* S substituting for Ru at the coincidence interface of RuAl(110) with Ti(0001), one solute atom per 1.26 nm², matched at 10:18 surface cells, rotated by 5.3°, Ti strained by -2.2% and -4.2%: r2SCAN meta-GGA (remark: this method missed its lab check; an idealized interface, with no sites tried inside the Ti; the conductor would break within itself first) Rice-Wang strengthening energy per solute atom (positive = strengthening, negative = embrittling), solute remaining on the RuAl surface -1.64 eV, change in Griffith work of interfacial separation due to the solute, per unit area, solute on the RuAl free surface after cleavage -0.21 J/m^2